Simulation summary

Calculations on the gas-phase reaction B(iBu)Cl2 → BCl2 + iBu with a collision-limit estimate on ωB97M(2)//PBE0-D3(BJ) (remark: not checked against measurements) yield a maximum possible log10 k∞ at 200 °C, k∞ in s⁻¹ of -28.8, a maximum possible log10 k∞ at 300 °C, k∞ in s⁻¹ of -20.3 and a maximum possible log10 k∞ at 400 °C, k∞ in s⁻¹ of -14.3. Calculations on N$_2$O on low-cristobalite SiO$_2$(101) with OSiMe3 and OH densities of 2.4 and 2.4 per nm², respectively (coverage 0.61 per nm², reacted: CH3N2O (with CH3 from the surface, on Si)) with rev-vdW-DF2//r2SCAN+rVV10 (remark: not checked against measurements; one of several forms of this termination; other products may be lower) yield an energy of reactive adsorption from the gas phase, negative for exothermic adsorption of -0.58 eV.